DFT results

(001)-oriented cubic sodium selenoantimonate surface, 18.5 Å film | PBE0@PBE | CBM depth below vacuum: 3.95 eV
(10-10)-oriented tantalum nitride surface in P6<sub>3</sub>/mmc, 10.0 Å film | GGA-PBEsol | mean nearest-neighbour distance: 2.172 Å | height difference between the highest and lowest nuclei in the film: 8.744 Å | shortest interatomic contact: 2.104 Å
YIn<sub>3</sub>N<sub>4</sub> in Pm-3m, Se dopant on a N site (next to 4 In and 2 Y), 1 in 16 | r²SCAN | lattice constant a: 4.821 Å | ⟨d⟩ from the doped site to its 6 NNs: 2.620 Å | relative change in mean atomic volume: 5.696 %
ordered MoTe<sub>0.5</sub>Se<sub>1.5</sub>, 2D sheet | rSCAN | calculated bandgap: 0.00 eV
WReS<sub>4</sub> in Cm, 2D sheet, 2 layers | LDA | density of states N(E) averaged over approximately E<sub>F</sub> ± 0.2 eV: 0.461 states/eV per atom
diamond cubic Si in Fd-3m | GGA-PBEsol | bulk modulus: 94 GPa; vs observed: bulk modulus 98 GPa (isothermal)
Sb<sub>3</sub>GaSe<sub>4</sub>Te<sub>2</sub>, neutral Sb-on-Te antisite (site 2 of 2) in a sheet, 20-atom cell | GGA-PBE | distance between the outermost atomic planes: 8.306 Å | average outward displacement of the defect's nearest neighbors: -0.162 Å | greatest distance moved by any host atom: 0.499 Å
ordered Hf<sub>0.5</sub>Zr<sub>0.25</sub>Ti<sub>0.25</sub>O<sub>2</sub> in I-42m, neutral Zr-on-Hf antisite, 24-atom cell | GGA-PBE | average outward displacement of the defect's nearest neighbors: 0.014 Å | greatest distance moved by any host atom: 0.015 Å
SiSSe, 2D sheet | r²SCAN (remark: doubtful) | ionization potential: 6.31 eV
ordered Sb<sub>2</sub>Se<sub>1.5</sub>Te<sub>1.5</sub> in Cm, 2D sheet, 1 layer | PBE+D3(BJ) | mean nearest-neighbour distance: 2.873 Å | distance between the outermost atomic planes: 7.375 Å | lattice constant a: 4.120 Å | lattice constant b: 7.133 Å
ordered Ga<sub>0.5</sub>Al<sub>0.5</sub>Sb<sub>0.5</sub>As<sub>0.5</sub> in I2<sub>1</sub>2<sub>1</sub>2<sub>1</sub> | GGA-PBE | ρ: 4.560 g/cc | mean nearest-neighbour distance: 2.546 Å | lattice constant a: 5.985 Å | lattice constant b: 5.990 Å | c-axis length: 11.92 Å | mean separation ⟨d⟩ between antimony and its 4 closest neighbors: 2.678 Å
(11-20)-oriented Cd<sub>2</sub>PI surface in P3m1, 6.5 Å film | GGA-PBEsol | calculated lowest direct bandgap: 1.541 eV
Sr2RuHfO6 in I4/m, F_O (4-fold site), 16.7% F | LDA (remark: doubtful: the average over energy may be far from the value at the Fermi level itself, and can even change the other way) | density of states N(E) averaged over approximately E<sub>F</sub> ± 0.4 eV: 0.352 states/eV per atom | electron spin polarization in an energy window around E<sub>F</sub>: -46.14 %
ordered Mg<sub>0.25</sub>Cd<sub>0.25</sub>Zn<sub>0.5</sub>Se<sub>0.25</sub>Te<sub>0.75</sub> in Pm | GGA-PBE | electron effective mass: 0.10 mₑ
(100)-oriented ordered Ga<sub>0.2</sub>Al<sub>0.8</sub>P surface in I-4, 8.7 Å film | HSE06@PBE | calculated bandgap: 1.31 eV
In<sub>2</sub>AsBi in P4mm, 2D sheet, 2 layers | PBEsol+D3 (remark: doubtful) | work function Φ: 4.17 eV
InBi, (100) film, about 12 Å thick, with P for the outermost Bi | GGA-PBE | work function Φ: 4.25 eV
(010)-oriented PbGeSSe surface in Pmn2<sub>1</sub>, 11.5 Å film | MS2 | CBM depth below vacuum: 2.78 eV
Ba<sub>3</sub>ZrHf<sub>2</sub>O<sub>9</sub> in P4/mmm, Fe dopant on a Hf site, 1 in 4 | r²SCAN | calculated width of the largest electronic gap close to E<sub>F</sub>: 0.741 eV | calculated HOMO-LUMO gap: 0.000 eV
ZrTiS2 in P4mm | PET-OMat-S (machine-learned potential) | cell volume per atom: 17.0 Å³/atom
lithium thiogallate in R3m | GGA-PBE | ΔH<sub>f</sub>: -0.92 eV/atom
SnGe3S5Se3 in Cm | SevenNet-l3i5 (machine-learned potential) | shear modulus (VRH average): 19.94 GPa | E<sub>VRH</sub>: 50.72 GPa | largest normal-mode wavenumber at the simulation cell's Brillouin-zone center: 313.0 1/cm | mixing energy relative to Sn<sub>4</sub>S<sub>5</sub>Se<sub>3</sub> and Ge<sub>4</sub>S<sub>5</sub>Se<sub>3</sub> in the Cm structure: 6.129 meV per atom
ordered Al<sub>2</sub>Hf<sub>0.5</sub>Ti<sub>0.5</sub>O<sub>5</sub> in Amm2, N dopant on an O site (next to 2 Al and 2 Hf), 10% N | r²SCAN | calculated width of the largest electronic gap close to E<sub>F</sub>: 1.968 eV | calculated HOMO-LUMO gap: 0.000 eV
ScB5N6 in Amm2 | r²SCAN | calculated bandgap: 2.86 eV
copper, (111) slab, about 10 Å thick, with Pd for the outermost Cu | GGA-PBEsol | density of states N(E) averaged over approximately E<sub>F</sub> ± 0.2 eV: 0.401 states/eV per atom
ScZnAlO4 in R3m, (11-20) surface, 6.4 Å film | GGA-PBE | ionization potential: 5.97 eV
(10-10)-oriented hexagonal Laves phase zirconium dialuminide surface, 4.6 Å film | r²SCAN | mean nearest-neighbour distance: 2.723 Å | height difference between the highest and lowest nuclei in the film: 3.321 Å | shortest interatomic contact: 2.507 Å
ordered In<sub>0.5</sub>GaAl<sub>0.5</sub>O<sub>3</sub> in Cm, neutral vacant Ga site (site 2 of 2), 30-atom cell | GGA-PBE | average outward displacement of the defect's nearest neighbors: 0.069 Å | greatest distance moved by any host atom: 0.243 Å
ordered NbS<sub>1.25</sub>Se<sub>0.75</sub> in P3m1, Cl dopant on a S site (site 4 of 5), 6.67% Cl | GFN1-xTB (tight binding) (remark: doubtful: the average over energy may be far from the value at the Fermi level itself, and can even change the other way) | density of states N(E) averaged over approximately E<sub>F</sub> ± 0.4 eV: 1.003 states/eV per atom
LaScNb<sub>2</sub>O<sub>8</sub> in C2 | PBE+rVV10L (remark: doubtful: it includes the strain energy of another functional's geometry) | ΔH<sub>f</sub>: -3.14 eV/atom
Ti<sub>2</sub>GaSi in Pmc2<sub>1</sub> | SevenNet-l3i5 (machine-learned potential) | cell volume per atom: 15.9 Å³/atom
ordered Ga<sub>0.5</sub>Al<sub>1.5</sub>O<sub>3</sub> in R3, Ge dopant on a Ga site, 1 in 4 | GGA-PBE | cell spin magnetic moment: 1 μB | max. atomic spin moment m<sub>s</sub>: 0.622 μB